Computed values

AlCu2Mg (P6_3/mmc) was studied in r²SCAN, where its D(EF) equals 0.25 per eV per atom.

HfCo4B4 (P42/n) was studied in r²SCAN, where its D(EF) equals 0.21 per eV per atom.

Within r²SCAN, AuCa4Sn8 (Pmm2) is found to have a D(EF) of 0.45 per eV per atom.

Within r²SCAN, GaMg14Si (P-6m2) is found to have a D(EF) of 0.40 per eV per atom.

Ni4Pt4Rh (I4/mmm) was studied in r²SCAN, where its D(EF) equals 0.94 per eV per atom.

NbNi6Al (P4/mmm) was studied in r²SCAN, where its D(EF) equals 0.15 per eV per atom.

Pt2Rh3Y8 (Cmmm) was studied in r²SCAN, where its D(EF) equals 0.84 per eV per atom.

Ca3Pb (Pm-3m) was studied in r²SCAN, where its D(EF) equals 0.074 per eV per atom.